Calculated properties

When the ring opening of adsorbed cyclo[BBB] to adsorbed BBB on Ru(0001) is calculated with harmonic transition-state theory on r²SCAN+rVV10//rev-vdW-DF2 (remark: the same calculation in rev-vdW-DF2 missed its lab check on barriers), the base-10 logarithm of the forward reaction rate constant in s⁻¹ at 200 °C is 11.6, the base-10 logarithm of the forward reaction rate constant in s⁻¹ at 300 °C is 11.8, the base-10 logarithm of the forward reaction rate constant in s⁻¹ at 400 °C is 12.0 and the base-10 logarithm of the reverse reaction rate constant in s⁻¹ at 300 °C is 3.9.